{"formula": "(001)-oriented polar orthorhombic ZrO2 (space group Pca2_1) between short-circuited (110)-oriented molybdenum electrodes", "case": "8 cation planes thick, bcc Mo strained to fit the film, abrupt single-domain model, polarization counted from cubic fluorite, with 1 O removed for each outermost cation at its top interface, polarized toward the top interface", "xc": "LDA on r2SCAN+rVV10 geometries", "remark": "not checked against measurements; a band edge may be pinned at the Fermi level", "internal electric field along the film normal (positive along the polarization) [MV/cm]": -4.0}
{"formula": "short-circuited HfN(110)/wurtzite AlN(0001)/HfN(110) capacitor", "case": "8 cation planes thick, rock-salt HfN strained to fit the film, abrupt single-domain model", "xc": "LDA on r2SCAN+rVV10 geometries", "remark": "not checked against measurements", "internal electric field along the film normal (positive along the polarization) [MV/cm]": -5.8}
{"formula": "(001)-oriented polar orthorhombic HfO2 (space group Pca2_1) between short-circuited (110)-oriented molybdenum electrodes", "case": "8 cation planes thick, bcc Mo strained to fit the film, abrupt single-domain model, polarization counted from cubic fluorite", "xc": "r2SCAN+rVV10", "remark": "not checked against measurements", "internal electric field along the film normal (positive along the polarization) [MV/cm]": 2.5}
{"formula": "wurtzite-type AlN(0001) capacitor with Ti-terminated TiN(111) electrodes at zero bias", "case": "8 cation planes thick, rock-salt TiN strained to fit the film, abrupt single-domain model, with 1/3 N added for each outermost cation at its top interface, polarized toward the top interface", "xc": "PBEsol on r2SCAN+rVV10 geometries", "remark": "not checked against measurements", "internal electric field along the film normal (positive along the polarization) [MV/cm]": 4.6}